Simulation summary

Q: What does rev-vdW-DF2 give for an adsorbed P atom on NiSi(010) with mixed Ni–Si termination (axes b < a < c, 1.7 P atoms/nm², most stable site)?
A: The vibrational frequency of P in the fixed host (lowest of three modes) is 205 cm⁻¹, the vibrational frequency of P in the fixed host (middle of three modes) is 282 cm⁻¹ and the vibrational frequency of P in the fixed host (highest of three modes) is 323 cm⁻¹.

Q: What does rev-vdW-DF2 give for an adsorbed P atom on the Cu(110) surface (P at 1.8 at./nm², strongest binding site)?
A: The vibrational frequency of P in the fixed host (lowest of three modes) is 174 cm⁻¹, the vibrational frequency of P in the fixed host (middle of three modes) is 240 cm⁻¹ and the vibrational frequency of P in the fixed host (highest of three modes) is 259 cm⁻¹.